First-principles data

crystal; space group; case; functional; remark; result
trigonal GaBNP(11-20) slab; P3m1; 4.8 Å slab; MS0; doubtful: it includes the strain energy of another functional's geometry; surface energy 1.2 J/m2
trigonal Y3PtAu2In3; P31m; neutral antisite yttrium on the indium sublattice, 27-atom supercell, elemental reference states; HSE; doubtful: it includes the strain energy of another functional's geometry; formation energy 0.5 eV
KNa2Au3As2; R-3m; -; GGA-PBEsol; -; "lattice constant a 5.759 Å; lattice constant c 19.55 Å; density 7.325 g/cm³; mean distance to the nearest neighbour 2.776 Å; mean distance from As to its 3 nearest neighbours 2.523 Å"
trigonal PtAuGa2; P-3m1; neutral interstitial hydrogen atom, 36-atom supercell, elemental reference states; r²SCAN; -; formation energy 0.8 eV